Calculated properties

HISS predicts that a-In-Ti-O (In:Ti = 5:1) containing an H_i defect (number of atoms: 155, sample index: 2, Fermi level: CBM, reference: ½H2) (remark: a learned potential made the glass; the activation energy is too high, to judge by measurements on In-Ga-Zn oxides) has an E_form,min + E_mig (long-range), charge +1 of 0.54 eV. HSE06 (relaxed in HSE06) gives a-In-Zn-O (In:Zn = 1:3) containing an H_i defect (averaged over samples, Fermi level at EC, chemical potential from ½H2) (remark: a learned potential made the glass; the activation energy is too high, to judge by measurements) an E_form,min + E_mig (long-range), charge +1 of 0.05 eV.